* gaseous SeCl(OiPr), name: chloro(isopropoxo)selenium: binary-encounter-Bethe (BEB) theory on Hartree-Fock orbitals with an ωB97M-V threshold (remark: this method missed its lab check) maximum total EI cross section 15.9 Å²
* Ge atom inserted into amorphous Ru50Ti50, optimized from starting points in the largest free-volume pockets, avg. over sites: r2SCAN (remark: a learned potential made the glass) Bader partial charge of germanium at the transition state of the lowest-activation-energy hop -0.81 e, QTAIM atomic volume of Ge at the saddle point of the hop with the smallest migration barrier 17.6 Å3, magnetic moment of Ge at the easiest hop's saddle 0 Bohr magnetons, closest-atom distance from Ge at the transition state of the lowest-barrier diffusion hop 2.37 Å
* hydroxyl-terminated α-Al2O3(0001) at a bridging OH coverage of 15.3 nm⁻², intact adsorbed Zr(OMe)4, at a coverage of 0.73/nm²: r2SCAN on r2SCAN+rVV10 geometries ΔVL on adsorption with respect to the adsorbate-free substrate 0.59 eV
* BN (space group F-43m), Cu on B's site, charge 0, spin 1, about C2v symmetry, nucleus: N with 3 B at 1.53 to 1.54 Å and 1 Cu at 1.82 Å, 1.82 Å from the atom with the most spin, mean of 2 alike: PBEsol on HSE06 geometries ¹⁴N isotropic hyperfine coupling constant 6.93 MHz, ¹⁴N dipolar HFCC A_dip (A∥ = A_iso + 2A_dip) 7.90 MHz, ¹⁴N NQCC 0.66 MHz, Voronoi spin population of the atom 0.286 electrons
* β-Si3N4(0001) with 6.0 NH2 and 6.0 NH per nm², band of the bend of CH bonded to two C and Ru (mixed with the C-C stretch of CH2 bonded to two C; the 4th highest in wavenumber of 7 such; one mode per cell) at the reacting site after the step Ru(chd)(CO)3 → Ru(chd)(CO)2* + CO (chd = 1,3-cyclohexadiene), 1.5 nm² cell: PBEsol (remark: such values missed their lab check in r2SCAN+rVV10; the product may have lower forms) harmonic frequency 1056 cm⁻¹
* C-type yttria, Hf-for-Y substitution, Y site in a shell of 6 O, mean radius 2.28 Å, charge states 0 and -1 with net moments of 1 μB and 0 μB respectively, the 0 state being metastable: HISS + one-dimensional multiphonon theory with HSE06 coupling (remark: a lower electronic state was found; such values missed their lab check badly, and real capture can be far faster) direct multiphonon electron capture cross-section at room temperature, charge state 0 2.9e-16 cm²
* interstitial O near the interface of amorphous SiO2 on amorphous InGaZnO4, 1.8 Å into the amorphous InGaZnO4 from interface 1, bonded to 1 In + 1 Si + 1 Zn at charge +2, bonded to 1 In + 1 Si + 1 Zn at charge -2: r2SCAN (remark: one site in one model; one charge is only metastable; the defect moves or rebonds away from this site; not converged with the cell's size; its depth differs with its charge; the same calculation in HSE06 missed its lab check) ε(+2/+1) − E_VBM, a-InGaZnO4 -0.12 eV
* amorphous In-Ga oxide (In:Ga = 1:5), Ga atom (bonded to 5 O; 3.07 Å from the defect) at an O vacancy (charge 0; the missing O was bonded to 1 In and 2 Ga; nearest metals In at 1.8 Å, Ga at 1.8 Å, Ga at 3.0 Å, Ga at 3.1 Å and Ga at 3.5 Å): r2SCAN (remark: not checked against measurements; a learned potential made the glass; with the core hole its sign may differ) initial-state chemical shift of the Ga 1s binding energy from its mean in the defect-free film 0.03 eV, Ga 1s binding energy shift in the initial-state approximation, relative to the same atom without the defect -0.06 eV
* α-cristobalite SiO2(101) with a single-silanol density of 4.9 nm⁻², reaction O-Zr(NMe2)3* + N2H4 → O-Zr(NMe2)2(NHNH2)* + HNMe2 (co-reactant's ligand exchange; following O-H* + Zr(NMe2)4 → O-Zr(NMe2)3* + HNMe2; the grafted Zr is bonded to one O and one OH of the surface), lateral cell size 1.63 nm²: HSE06-D3(BJ)//r2SCAN+rVV10 (remark: not checked against measurements; the starting surface has a lower form) E(pre-reaction complex) − E(surface) − E(gas-phase reactant) -0.83 eV, energy of the separated products relative to the separated reactants for the best site identified -0.42 eV
* InGaZnO4 (amorphous, quench rate = 270 K/ps), O atom (bonded to 3 In and 1 Ga; 2.75 Å from the defect) at an O vacancy with one H 2.3 Å away (charge -1; as H on metal; the missing O was bonded to 2 In and 2 Zn; the metals nearest to the vacant site are Zn at 1.6 Å, In at 1.8 Å, Zn at 1.9 Å, In at 2.3 Å and Ga at 3.4 Å): r2SCAN (remark: such values missed their lab check; a learned potential made the glass; it may ionize in a larger cell; metals trap two of the electrons, and in HSE06 such forms are almost never as stable as charge +1) nuclear quadrupole coupling constant C_Q of ¹⁷O 3.02 MHz, electric field gradient asymmetry parameter 0.43
* Sn-substituted TiSi(210) (one Si replaced in the terminating Si/Ti plane), b < c < a setting: RPBE on rescaled rev-vdW-DF2 geometries (remark: the same calculation in rev-vdW-DF2 missed its lab check on pure metals; run without spin, though it may be magnetic) impurity formation energy E_form for Sn in place of Si, relative to the elemental solids α-Sn and Si 0.30 eV, segregation energy E_seg with respect to the same type of site at a depth of 5.0 Å (negative if this site is favoured) -1.74 eV
* layered hexagonal (held flat) ZnO with Ce on 4.17% of the cation sites and compensating vacancies on 4.17% of the cation sites, stress-free, one quasi-random Zn44Ce2O48 cell: LDA (remark: not checked against measurements) a-axis lattice constant 3.386 Å, cell length c 4.414 Å
* a single Co adatom on Al(111) with Ga in a quarter of its top layer: r2SCAN+rVV10 (remark: this method missed its lab check on metal adatoms; functionals disagree on its spin; the added element's arrangement is assumed; one such structure, met by chance) adsorption energy referenced to the free atom, for the incorporated or reconstructed state -5.035 eV
* tetragonal CuAl2 (copper dialuminide) (space group #140), Sc-for-Al substitution: RPBE on r2SCAN geometries (remark: not checked against measurements) dissolution energy of Sc with elemental bulk Sc and Al as reference states -0.71 eV
* wurtzite aluminum nitride, Pt-for-Al substitution, N↑ − N↓ equivalent to 1 μB at q = +2 and 2 μB at q = +1: DD-r2SCAN (remark: such barriers missed their lab check, and real ones can be far lower) Marcus hole-capture barrier, q = +1 0.05 eV
* non-crystalline In–Ga–Zn oxide with [In]:[Ga]:[Zn] = 5:1:3, Zn atom (neighbours O at 1.90, 1.91, 2.02 and 2.04 Å; nearest metal Zn at 2.86 Å; 2.56 Å from the defect) at interstitial H (charge +1; as a hydroxyl; nearest metals Zn at 2.3 Å, Zn at 2.4 Å, Zn at 2.6 Å, In at 2.8 Å and Zn at 3.0 Å): LAK ΔSCF on r2SCAN geometries (remark: not checked against measurements; a learned potential made the glass; without the cell's charged background, about 0.2 eV higher per unit of positive charge) zinc 2p core-level binding energy minus its mean value in the film without defects 0.23 eV